Task: estimate the r2SCAN on r2SCAN+rVV10 geometries result for a surface W atom (bonded to H and 10 W; level with the adsorbate-free surface's top heavy atom; one of 4 alike) beside reacted H2S (split into S (on W) and 2 × H (on W)) on bare W(110) (coverage 0.88 per nm²) (remark: other products may be lower).
Answer: Bader charge of W (ground state) 0.13 e, Bader charge of W (with the core hole, counting its charge) -0.45 e and range of the initial-state W 4f7/2 shifts over the like atoms (highest less lowest) 0.05 eV